First-principles data

1. tetragonal Au2NiPdSb8 (I4/mmm): HSE06 hybrid DFT (remark: without LO-TO splitting) highest phonon wavenumber at q = 0 (without LO–TO splitting) 142 cm^-1
2. HgZn2SeTe2 (Imm2), +1% uniaxial strain along [010], other dimensions held: r2SCAN meta-GGA (remark: without LO-TO splitting) highest phonon wavenumber at q = 0 (without LO–TO splitting) 191 cm^-1